Calculated properties

r²SCAN+rVV10 run on orthorhombic Cs₅OBrCl₂ in Immm, orthorhombic finished: m_e* along a = 0.42 m0, m_e*[010] = 0.44 m0, electron effective mass along c = 0.48 m0
r²SCAN run on cubic ScRuAl₃ in Pm3̄m, cubic finished: reflectivity for light of wavelength 450 nm = 48 %, reflectivity for light of wavelength 550 nm = 47 %, reflectivity for light of wavelength 633 nm = 54 %, reflectivity for light of wavelength 650 nm = 54 %
r²SCAN run on monoclinic Mn₂AuBr₈ in C2/m, monoclinic finished: mean atomic spin moment of manganese including its induced spin density = 4.49 Bohr magnetons
r²SCAN shifted to the HSE06 gap run on cubic perovskite CsSrF₃ finished: n(0) = 1.47, high-frequency dielectric constant ε_∞ = 2.17, refractive index n (λ = 589 nm) = 1.48, Abbe no. = 87, photon energy hν at the 1 per micron onset of direct absorption = 8.44 eV, calculated onset–gap separation (E_onset − E_gap) = 0.05 eV
r²SCAN run on rhombohedral Mg₄Rh₂Cu in R3̄m, rhombohedral finished: CIELAB lightness = 84, color coordinate a* = -1, yellowness (b*) = 5, CIELAB chroma C* = 6
r²SCAN+rVV10 run on orthorhombic La₂GeSe in Pmmn, orthorhombic finished: reflectivity for light of wavelength 450 nm = 34 %, reflectivity for light of wavelength 550 nm = 32 %, reflectivity for light of wavelength 633 nm = 34 %, reflectivity for light of wavelength 650 nm = 35 %
r²SCAN+rVV10 run on PdVS2 in Ibam finished: total magnetic moment per atom = 0.00 μ_B/atom
r²SCAN run on orthorhombic EuBe₂(BO₃)₂ in Fddd, orthorhombic finished: splitting between the top valence band and the next same-spin band = 0.00 eV
r²SCAN run on orthorhombic Y₂AuIn in Amm2, orthorhombic finished: zz component of the In electric-field-gradient tensor in its principal axis system = 10.1 ×10²¹ V/m², indium electric field gradient (EFG) asymmetry parameter = 0.31, magnitude of the In quadrupole coupling constant = 188 MHz, highest nuclear quadrupole resonance frequency of indium = 31.1 MHz
r²SCAN run on monoclinic Tl₂CrZr₂S₆ in C2/m, monoclinic finished: electron effective mass along a direction 5° from [100] = 0.69 m0, m_e*[010] = 1.3 m0, electron effective mass at 5° from c* = 3.8 m0
r²SCAN run on cubic Cr₄SnSe₈ in F4̄3m, cubic finished: Cr-3d N(E_F) per eV per Cr atom = 0.16, Sn-5s N(E_F) per eV per Sn atom = 0.008, Sn-5p N(E_F) per eV per Sn atom = 0.004, Se-4p N(E_F) per eV per Se atom = 0.14
r²SCAN+rVV10 run on monoclinic NaPbBiO₃ in P2₁/m, monoclinic finished: hole effective mass at 6° from the c* axis = 1.9 m0, b-axis hole effective mass = 3.5 m0, m* of holes at 6° from the a-axis = 3.9 m0